r2SCAN molecular dynamics gives one impact of a neutral 25 eV Ar atom on chlorinated m-HfO2(-111) with 2.3 singly coordinated and 6.9 bridging Cl per nm² (perpendicular incidence, impact site 0.1 Å from the centre of the largest hollow among the top atoms, path missing O (0.6 Å below the top) by 0.14 Å and Hf (0.1 Å below the top) by 1.89 Å, slab temperature 0 K, depth origin at the host's highest atom, increasing downward) (remark: one trajectory, not a mean) a depth of the projectile (at 1.2 fs) of -4.82 Å, a depth of the projectile (at 7.1 fs) of -4.17 Å, a depth of the projectile (at 13 fs) of -3.52 Å, a depth of the projectile (at 19.1 fs) of -2.87 Å, a depth of the projectile (at 25.4 fs) of -2.22 Å and a depth of the projectile (at 32.1 fs) of -1.58 Å.